Calculated properties

Formula	Space group	Theory	Remark	Energy of mixing from AcZn2PN4 and AcZn2PAs4 in the I-42m structure [meV/atom]
Zn<sub>2</sub>AcPAs<sub>2</sub>N<sub>2</sub>	Fmm2, orthorhombic	PET-OMat-S (machine-learned potential)	doubtful: the cell and its end members may not have kept one structure	163.3